PBEsol ΔSCF on r²SCAN+rVV10 geometries run on AlN(10-10), with one OH on each top Al and one H on each top N, C atom (in C6H18N3Ti; bonded to 3 H and N; one of 6 alike) of the adsorbed product of the step O-H* + Ti(NMe2)4 → O-Ti(NMe2)3* + HNMe2, coverage 1.08 per nm² (remark: its lab check passed, but had no case like this; the surface is metastable, as it has a lower form; the product may have lower forms) finished: core-level C 1s binding energy (from the vacuum level of the adsorbate-free surface, calibrated to one measured line) = 290.57 eV
HSE06 ΔSCF on r²SCAN+rVV10 geometries run on amorphous InGaZnO4 with 6.9 OH groups/nm², C atom (in C7H11NZr; bonded to 3 H and N; one of 2 alike) of the adsorbed product of the step O-H* + O-Zr(C5H5)(NMe2)2* → (O)2Zr(C5H5)(NMe2)* + HNMe2 (earlier: ZrCp(NMe2)3 binds at O-H and loses NMe2 as HNMe2), surface coverage 0.86 nm⁻² (remark: its lab check passed, but had no case like this; one small patch, and a learned potential made the glass; the surface is metastable, as it has a lower form; the product may have lower forms) finished: core-level C 1s binding energy (from the vacuum level of the adsorbate-free surface, calibrated to one measured line) = 290.92 eV